monoclinic Ru2RhCo (space group P2/m), on the lattice of Ru2RhPt; r2SCAN meta-GGA; net magnetic moment: 1.09 μB/atom
tetragonal Ga4AsPSb2 (space group I-4), +1.5% uniaxial strain along [100]; r2SCAN meta-GGA; volume: 25.0 Å³/atom
ZnAl2Se4 (space group P-42m), +1.5% uniaxial strain along [110]; HISS; calculated band gap: 3.48 eV; vs observed: unstrained ZnAl2Se4 (I-4): band gap = 3.5 eV (single crystal, 298 K)
rhombohedral InAl5Sb6 (space group R3); DFT (PBEsol); volume: 30.1 Å³/atom
orthorhombic NaO2Cl (space group Cmcm); SevenNet-l3i5 (machine-learned potential) (remark: doubtful: it relaxed to a cell whose proportions differ from the given one's by over 8%); volume: 18.5 Å³/atom
tetragonal NaGaGeS4 (space group I-4); r2SCAN meta-GGA; lattice constant a: 6.213 Å; lattice constant c: 8.787 Å; density: 2.875 g/cm³; mean distance to the nearest neighbour: 2.310 Å; mean distance from S to its 2 nearest neighbours: 2.253 Å
rhombohedral ScNbP2 (space group R3m); DFT (PBEsol); lowest optical phonon at the zone centre (negative if imaginary): 208.0 cm⁻¹
monoclinic RbCu3S2 (space group C2/m); HSE06 hybrid DFT; formation energy: -0.60 eV/atom